{"formula": "tetragonal MnNi₂", "sg": "I4₁/amd", "xc": "DFT-PBEsol", "net magnetic moment μ [μB per atom]": 1.41}
{"formula": "Mg4VO5", "sg": "I4/m", "case": "(001) surface, 4.2 Å film", "xc": "N12-SX", "remark": "not the ground state", "net magnetic moment μ [μB per atom]": 0.30}
{"formula": "trigonal Fe₇Co₂(0001)", "sg": "P-3m1", "case": "14.6 Å film", "xc": "vdW-DF2", "net magnetic moment μ [μB per atom]": 2.42}
{"formula": "K3CrH6", "sg": "Fm-3m", "xc": "DFT-PBEsol", "net magnetic moment μ [μB per atom]": 0.30}
{"formula": "rhombohedral FePtPdNi(11-20)", "sg": "R3m", "case": "6.7 Å film", "xc": "DFT-HSE06", "net magnetic moment μ [μB per atom]": 1.23}
{"formula": "FeRh5Ga4", "sg": "P4/mmm", "case": "(101) surface, 11.7 Å film", "xc": "DFT-PBEsol", "net magnetic moment μ [μB per atom]": 0.41}
{"formula": "tetragonal Fe₃Al₄(100)", "sg": "I4/mmm", "case": "4.5 Å film", "xc": "HISS", "remark": "doubtful: the cells may be in different spin or electronic states, so their differences needn't come from the stated change", "net magnetic moment μ [μB per atom]": 1.17}
{"formula": "cubic TaCo₂", "sg": "Fd-3m", "xc": "DFT-r2SCAN", "net magnetic moment μ [μB per atom]": 1.01}
{"formula": "cubic MoFe₂Al", "sg": "Fm-3m", "xc": "DFT-PBEsol", "remark": "not the ground state", "net magnetic moment μ [μB per atom]": 0.20}
{"formula": "tetragonal UBiTe(001)", "sg": "P4/nmm", "case": "8.9 Å film", "xc": "DFT-r2SCAN", "net magnetic moment μ [μB per atom]": 0.93}
{"formula": "trigonal Ru₂Co(0001)", "sg": "P-3m1", "case": "18.9 Å film", "xc": "DFT-HSE06", "net magnetic moment μ [μB per atom]": 1.30}
{"formula": "orthorhombic copper germanate", "xc": "rVV10+SOC", "remark": "not the ground state", "net magnetic moment μ [μB per atom]": 0.20}
{"formula": "Cs2KNiF6", "sg": "Fm-3m", "xc": "DFT-PBEsol", "net magnetic moment μ [μB per atom]": 0.10}
{"formula": "tetragonal Rh₄CoNi₄", "sg": "I4/mmm", "xc": "DFT-PBEsol", "remark": "doubtful", "net magnetic moment μ [μB per atom]": 0.00}
{"formula": "RaCrS2", "case": "(001) film, about 9 Å thick (on the ordered crystal's own axes)", "xc": "DFT-PBEsol", "net magnetic moment μ [μB per atom]": 0.99}
{"formula": "orthorhombic K₂CuVS₄(100)", "sg": "Fddd", "case": "4.0 Å film", "xc": "DFT-HSE06", "net magnetic moment μ [μB per atom]": 0.25}
{"formula": "Mo2VSe6", "sg": "Cm", "case": "sheet, 1 layer", "xc": "BEEF-vdW", "net magnetic moment μ [μB per atom]": 0.11}
{"formula": "rhombohedral Co₂PdNi₅(11-20)", "sg": "R3m", "case": "5.0 Å film", "xc": "DFT-PBEsol", "net magnetic moment μ [μB per atom]": 0.92}
{"formula": "tetragonal RuCo₄Cu₄", "sg": "I4/mmm", "xc": "DFT-PBEsol", "net magnetic moment μ [μB per atom]": 0.86}
{"formula": "Ti2CrCo", "sg": "Fm-3m", "case": "(110) surface, 6.3 Å film", "xc": "vdW-DF-C09", "net magnetic moment μ [μB per atom]": 0.44}
{"formula": "orthorhombic Ti₂VO₆(001)", "sg": "Pnnm", "case": "12.4 Å film", "xc": "DFT-PBEsol", "net magnetic moment μ [μB per atom]": 0.11}
{"formula": "V2CrCo", "sg": "P4/mmm", "case": "(110) surface, 4.1 Å film", "xc": "PBEsol+SOC", "net magnetic moment μ [μB per atom]": 0.14}
{"formula": "LaMoO4", "sg": "C2/c", "case": "(010) surface, 17.2 Å film", "xc": "DFT-PBEsol", "net magnetic moment μ [μB per atom]": 0.17}
{"formula": "trigonal LaNiO₆I(11-20)", "sg": "P312", "case": "7.8 Å film", "xc": "SOGGA", "net magnetic moment μ [μB per atom]": 0.07}